| crystal | space group | method | remark | energy of mixing ΔE$_{mix}$ (reference states: Ca$_{3}$ScAu$_{4}$ and Ca$_{3}$ScCu$_{4}$, both in space group P4/mmm) [meV atom⁻¹] |
|---|---|---|---|---|
| Ca$_{6}$Sc$_{2}$Cu$_{5}$Au$_{3}$ | I4mm, no. 107 | WC | doubtful: it includes the strain energy of another functional's geometry | 0.210 |